Q: What does PET-OMat-S (machine-learned potential) give for CdIn2GeO6 in P-6m2, #187?
A: The volume is 13.7 Å³/atom.

Q: What does PBE+D3(BJ) give for IrRu3 in Pm-3m?
A: The lowest optical phonon at the zone centre (negative if imaginary) is 125.8 cm⁻¹.